Simulation summary

SCAN+rVV10 predicts that Nb4TeS5 (Cm) (remark: doubtful: it includes the strain energy of another functional's geometry) has a mixing energy relative to Nb2Te3 and Nb2S3 in the C2/m structure of 67.7 meV/atom.
GGA-PBEsol predicts that Nb2TeS2 (Cm) (remark: doubtful: the cell and its end members may not have kept one structure) has a mixing energy relative to Nb2Te3 and Nb2S3 in the C2/m structure of 64.12 meV/atom.